gallium nitride, Mn-for-Ga substitution paired with Li at an interstitial site, charge 0, spin 5/2, about Cs symmetry, nucleus: Ga with 4 N at 1.93 to 1.96 Å, 3.14 Å from the atom with the most spin, mean of 2 alike by HSE06 (remark: the isotropic part lacks core polarization) → ⁶⁹Ga principal hyperfine coupling constant (smallest in magnitude) 5.70 MHz, ⁶⁹Ga principal hyperfine coupling constant (second largest in magnitude) 6.36 MHz, principal value of A(⁶⁹Ga) with the greatest magnitude 7.79 MHz